Simulation summary

Task: estimate the rev-vdW-DF2 result for SrCa2Au3(101) (P4/mmm, #123) (6.9 Å thick film) (remark: doubtful: it includes the strain energy of another functional's geometry).
Answer: surface energy γ 0.9 J m⁻²

Q: What does PBEsol give for the (001) surface of Ba2CoN2 (I4/mmm) (12.7 Å film)?
A: The surface energy γ is 0.5 J m⁻².

Q: What does TPSS give for IrSbP(010) (P21/c, #14) (12.3 Å thick film) (remark: doubtful: it includes the strain energy of another functional's geometry)?
A: The surface energy γ is 1.3 J m⁻².

Q: What does HSE06 give for Ag5Cu3(100) (I4mm, #107) (9.9 Å thick film) (remark: doubtful: it includes the strain energy of another functional's geometry)?
A: The surface energy γ is 0.9 J m⁻².